First-principles data

| compound | symmetry | system | functional | remark | result |
|---|---|---|---|---|---|
| SiC | P6_3mc, #186 | (6,2) 2SSF on (0001), polytype 4H, Zhdanov indices towards the silicon face, free hole carrier density 10×10²⁰ cm^-3 | PBEsol on r²SCAN geometries | not checked against measurements | fault energy per unit area 25.4 mJ/m² |
| GaP | F-43m, #216 | intrinsic stacking fault (ISF) on (111), 2×10²⁰ e⁻/cm³ in the conduction band | PBEsol on r²SCAN geometries | not checked against measurements | fault energy per unit area 36.0 mJ/m² |
| InP | P6_3mc, #186 | I3 stacking fault, also called T2, on the (0001) plane | r2SCAN | not checked against measurements | fault energy per unit area -22.5 mJ/m²; unrelaxed fault energy -22.0 mJ/m² |
| GaN | P6_3mc, #186 | intrinsic I1 fault on the (0001) plane, 2% biaxial compressive strain in the plane | LDA on r²SCAN geometries | not checked against measurements | fault energy per unit area 17.8 mJ/m² |
| ZnTe | F-43m | coherent twin boundary on (111), a rotation twin, under 2% compressive biaxial strain in the plane | LDA on r²SCAN geometries | not checked against measurements | fault energy per unit area 6.6 mJ/m² |
| GaAs | F-43m, #216 | shifted (110) APB, with an in-plane translation away from the ideal structure | LDA on r²SCAN geometries | not checked against measurements | fault energy per unit area 701 mJ/m² |
| InN | P6_3mc, #186 | IDB*-type inversion domain boundary on the (10-10) plane, p = 10×10²⁰ cm⁻³ | r2SCAN | not checked against measurements | fault energy per unit area 208 mJ/m² |
| Ru | Fm-3m, #225 | CTB on (111) | RPBE on r²SCAN geometries | not checked against measurements | fault energy per unit area -222 mJ/m² |
| BN | P63mc | I3 (T2) stacking fault on (0001) | LDA on r²SCAN geometries | not checked against measurements | fault energy per unit area -247 mJ/m² |
| InAs | P6_3mc, #186 | I3 stacking fault, also called T2, on the (0001) plane | LDA on r²SCAN geometries | not checked against measurements | fault energy per unit area -36.3 mJ/m² |